monoclinic BiV47N24 in #8 / r2SCAN / bulk modulus K 275 GPa